Calculated properties

B6O12Te (R-3) | DFT (r2SCAN) | mean atomic volume: 12.1 Å³/atom
Cs2F4O2W (C2/c) | hybrid DFT (HSE06) | calculated smallest direct band-gap energy Eg,dir: 5.86 eV | calculated Eg (with SOC): 5.72 eV